Simulation summary

r2SCAN gives Y₃RhSi₃ in C2/m (remark: metallic, and in good metals electrons carry most of the heat) a ratio of bulk modulus to shear modulus of 1.48, a longitudinal wave velocity of 6.10 km s⁻¹, a transverse wave speed cT of 3.64 km s⁻¹, a Debye sound velocity vD of 4.02 km s⁻¹, a ΘD of 440 K and a minimum lattice contribution to the thermal conductivity of 1.0 W/(m K).
r2SCAN gives Mo5P4 in I4/m a wavelength of the reflectance dip of 460 nm and a reflectivity at the dip wavelength of 48 %.
r2SCAN gives Na₆PbO₅ in I4mm an in-plane (ab) electron effective mass of 0.38 mₑ and an effective mass of electrons along the crystallographic c axis of 0.39 mₑ.
r2SCAN predicts that Pd2AuGa8 in C2/m has a Fermi-level DOS projected onto Pd 4d orbitals (per eV per Pd atom) of 0.12, a Fermi-level DOS projected onto Au 5d orbitals (per eV per Au atom) of 0.062, a Fermi-level DOS projected onto Ga 4s orbitals (per eV per Ga atom) of 0.062 and a Fermi-level DOS projected onto Ga 4p orbitals (per eV per Ga atom) of 0.13.
r2SCAN+U predicts that FeOF in P21/c has a number of electrons in occupied 3d states per Fe atom of 5.6, a barycentre of the filled part of the Fe 3d band referenced to the valence band edge Ev of -5.38 eV, a number of electrons in occupied 2p states per O atom of 5.1, a barycentre of the filled part of the O 2p band referenced to the valence band edge Ev of -2.36 eV, a number of electrons in occupied 2p states per F atom of 5.7 and a barycentre of the filled part of the F 2p band referenced to the valence band edge Ev of -4.18 eV.
r2SCAN+rVV10 shifted to the HSE06 gap predicts that Y₃InSe₆ in Cmc2₁ has a na(589 nm) of 2.87, a n (E ∥ b, λ = 589 nm) of 2.80 and a real part of the refractive index for E ∥ c at 589 nm of 2.93.
r2SCAN+rVV10 predicts that TaOSe in P21/c has an avg. Bader vol. (Ta) of 12.1 Å3, an avg. Bader vol. (O) of 13.1 Å3 and an avg. Bader vol. (Se) of 29.2 Å3.
r2SCAN+SOC predicts that Sr₆Te₃SeS₂ in C2/m has a spin splitting ΔEVB of 0.00 meV, a VB spin-splitting coefficient α of 0.00 eV Å, a conduction-band spin splitting Δc of 0.00 meV and a SOC-induced spin-splitting parameter α (conduction band) of 0.00 eV Å.